Computed values

[rev-vdW-DF2] reaction MoH2Cp2* + O* → MoH2(Cp)* + cyclo[CH(O)CHCHCHCH]* on Mo(110) precovered with 11.4 O per nm², surface cell area 1.75 nm² (remark: the layer has a lower arrangement that the search missed; the barrier may be far too high, as the path may not begin at the reactant's lowest pose; the barrier may be too low, as DFT didn't follow the whole path; DFT didn't follow the whole path): r(Mo···C) of the scissile bond in the transition structure = 3.02 Å, carbon-oxygen distance in the activated complex (bond being formed) = 1.47 Å, ν_imag of the transition state (magnitude, slab frozen) = 147 cm^-1, net QTAIM charge on the adsorbate in the transition state = -0.71 e, ZPE correction to the forward barrier = 0.00 eV